Simulation summary

With PBEsol, we obtain for the band of the rock of CH3 bonded to Si (mixed with the antisymmetric Si-C stretch of CH3 bonded to Si; the 3rd highest in wavenumber of 4 such; one mode per cell) at the reacting site after the step SiMe3Cl → SiMe3* + Cl* on bare α-Al2O3(0001) (1.4 nm² cell) (remark: such values missed their lab check in r2SCAN+rVV10; other bonds also changed, which the equation doesn't show; the product may have lower forms) a harmonic wavenumber of 721 cm^-1.